Q: What does HSE06 give for the (001) facet of ordered CoSn0.5Ge0.5 (P2_1/c) (slab thickness = 10.7 Å) (remark: doubtful: it includes the strain energy of another functional's geometry)?
A: The surface energy σ is 0.66 J/m^2.

Q: What does HSE06 give for the (110) facet of PbSr2 (Pnma) (slab thickness = 9.1 Å) (remark: doubtful: it includes the strain energy of another functional's geometry)?
A: The surface energy σ is 0.59 J/m^2.

Q: What does LDA (VWN) give for the (100) facet of RuPdSrGe2 (I-4m2) (slab thickness = 6.3 Å) (remark: doubtful: it includes the strain energy of another functional's geometry)?
A: The surface energy σ is 1.50 J/m^2.

Task: estimate the SevenNet-l3i5 (machine-learned potential) result for the (11-20) facet of PtRhLa2P2 (P-6m2) (slab thickness = 6.2 Å).
Answer: surface energy σ 1.16 J/m^2